Simulation summary

Within PBEsol ΔSCF on r2SCAN+rVV10 geometries, a Cl atom (bonded to Ta, and to Zr of the surface) of intact adsorbed TaCl5 on hydroxyl-covered monoclinic ZrO2(-111) with a bridging OH density of 4.5 × 10¹⁴ cm⁻² (surface concentration Γ = 0.75 nm⁻²) (remark: its lab check passed, but had no case like this; a bond of the surface opens) is found to have a Cl 2p3/2 core ionization energy (relative to the vacuum level of the surface with no adsorbate, calibrated using one experimental peak) of 203.43 eV. A Cl atom (in Cl2MoO2; bonded to Mo; one of 2 alike) of reacted MoO2Cl2 (split into Cl2MoO (on O) and O (on Si)) on OH–Si(111) with 100% coverage of the atop sites (surface concentration Γ = 0.87 nm⁻²) was studied in HSE06 ΔSCF on r2SCAN+rVV10 geometries (remark: its lab check passed, but had no case like this; an idealized termination; other products may be lower), where its Cl 2p3/2 core ionization energy (relative to the vacuum level of the surface with no adsorbate, calibrated using one experimental peak) equals 202.13 eV. Within RPBE ΔSCF on r2SCAN+rVV10 geometries, a Cl atom (in ClSn; bonded to Sn) of reacted SnCl4 (split into ClSn (on Ir) and 3 × Cl (on Ir)) on Ir(111), with a quarter layer of O in fcc hollows (2×2) (coverage 0.98 per nm²) (remark: its lab check passed, but had no case like this; other products may be lower) is found to have a binding energy of the Cl 2p3/2 photoemission line (zero at the Fermi level, calibrated using one measured line) of 197.79 eV. A Cl atom (bonded to Zr, and to Ta of the surface; one of 4 alike) of intact adsorbed ZrCl4 on distorted form of the adsorbate-free c-TaN(100) surface (surface concentration Γ = 0.65 nm⁻²) was studied in PBEsol ΔSCF on r2SCAN+rVV10 geometries (remark: its lab check passed, but had no case like this; the thin slab distorts; the surface is metastable, as it has a lower form; the slab is probably too thin, so it may be 0.4 eV off), where its binding energy of the Cl 2p3/2 photoemission line (zero at the Fermi level, calibrated using one measured line) equals 199.62 eV. A Cl atom (in Cl3HMoO2; bonded to Mo) of the adsorbed product of the step O-MoCl4* + H2O2 → O-MoCl3(OOH)* + HCl (earlier: MoCl5 binds at O-H and loses Cl as HCl) on (101)-oriented α-cristobalite SiO2 with a single-silanol surface concentration of 4.9 × 10¹⁴ cm⁻² (surface concentration Γ = 0.61 nm⁻²) was studied in PBEsol ΔSCF on r2SCAN+rVV10 geometries (remark: its lab check passed, but had no case like this; the product may have lower forms), where its Cl 2p3/2 core ionization energy (relative to the vacuum level of the surface with no adsorbate, calibrated using one experimental peak) equals 204.88 eV. An added Cl atom (bonded to 1 Si at 2.00 Å; 5.1 Å into the amorphous SiO2 from the interface) at a Si dangling bond (backed by three O) with added Cl (charge 0; 5.7 Å into the amorphous SiO2 from the interface) in a stack of SiO2/Si(001) system with nitrogen incorporation was studied in HSE06 ΔSCF (remark: atoms' shifts narrowly missed their lab check; one small model of the interface), where its Si-VBM-referenced Cl 2p3/2 binding energy E_b with single-line calibration to experiment equals 199.46 eV. A Cl atom (bonded to 3 Y of the surface) of reacted HfCl4 (split into Cl3Hf (on O and Y) and Cl (on Y)) on hydroxylated bixbyite Y2O3(111), with 3.1 bridging OH per nm² (coverage 0.52 per nm²) was studied in PBEsol ΔSCF on r2SCAN+rVV10 geometries (remark: its lab check passed, but had no case like this; other products may be lower), where its Cl 2p3/2 core ionization energy (relative to the vacuum level of the surface with no adsorbate, calibrated using one experimental peak) equals 202.09 eV.